ordered Si0.5Ge0.5 (No. 115), Sn on the Ge site (next to 2 Ge and 2 Si), 1 in every 32 substituted by PBEsol => calculated widest gap near the Fermi level 0.268 eV, calculated gap between filled and empty levels 0.268 eV; vs experimental value: Si0.5Ge0.5 (alloy, amorphous): optical gap = 1.43 eV (film, hydrogenated a-Si,Ge:H, about 50 at.% Ge, magnetron sputtered, Tauc plot)
Ta4SiSe8(001) surface (No. 216), 5.2 Å slab by PBEsol => surface energy 0.4 J/m2
CdK4Br6 (No. 167), neutral Cu interstitial, supercell size: 44 atoms by DSH => calculated widest gap near the Fermi level 3.658 eV, calculated gap between filled and empty levels 2.171 eV, net spin moment of the cell 1 μB, largest spin moment on one atom 0.347 μB
ZnCuHf (No. 157), Pd on the Cu site (next to 6 Hf and 3 Zn), 1 in every 9 substituted by r2SCAN => substitution energy -0.9 eV
Hf3TaS2Te6 (P2/m) by HISS+SOC => density of states within about 0.4 eV of the Fermi level 0.283 states/eV per atom
CuBS2 (I-42d), Ge substituting for Cu, 1 in 8 by r2SCAN => lattice constant a 5.107 Å, lattice constant c 8.881 Å, mean distance from the doped site to its 4 nearest neighbours 2.479 Å, change in volume per atom 2.954 %
ordered Cs0.75Na0.25Pb (No. 11), As on the Pb site (5-fold site), 1 in every 16 substituted by PBEsol (remark: doubtful) => substitution energy 0.0 eV
K2TaSnO6 (Fm-3m), Ge substituting for Sn, 1 in 4 by OFR2 => density of states within about 0.4 eV of the Fermi level 0.477 states/eV per atom
InSc2YN4(110) surface (No. 74), 4.6 Å slab by PBEsol => ionization energy 3.7 eV
Pt9NbSc2 (No. 123) by PBEsol+SOC => density of states within about 0.4 eV of the Fermi level 0.404 states/eV per atom
PdHgRh2O6 (Cmmm), S substituting for O (2-fold site), 1 in 18 by PBEsol => substitution energy 1.3 eV
PdPt2Fe3(001) surface (No. 10), 19.6 Å slab by PET-OMat-S (machine-learned potential) => surface energy 1.7 J/m2
ZnRh5Mo4(101) surface (No. 123), 8.1 Å slab by HSE06 => density of states within about 0.2 eV of the Fermi level 0.599 states/eV per atom
GaBa4O (No. 31) by PBEsol => density of states within about 0.4 eV of the Fermi level 0.934 states/eV per atom
Ga4In3P4As3 (No. 160), neutral In vacancy defect (next to 3 As and 1 P), 42-atom cell, chemical potentials of the pure elements by LDA (remark: doubtful: it includes the strain energy of another functional's geometry) => formation energy 2.9 eV
Al3ZnCu4 (No. 51), In on the Al site (site 1 of 3), 1 in every 12 substituted by r2SCAN => lattice constant a 8.474 Å, lattice constant b 5.538 Å, lattice constant c 4.454 Å, mean distance from the doped site to its 12 nearest neighbours 2.722 Å, change in volume per atom 2.010 %